Co7Fe2Sc3 (R-3m) was studied in r²SCAN, where its Sc 3d orbital occupancy per atom equals 1.9, its mean energy of the filled scandium 3d states measured from the Fermi level equals -2.28 eV, its Fe 3d orbital occupancy per atom equals 6.7, its mean energy of the filled iron 3d states measured from the Fermi level equals -3.04 eV, its Co 3d orbital occupancy per atom equals 7.8 and its mean energy of the filled cobalt 3d states measured from the Fermi level equals -2.66 eV.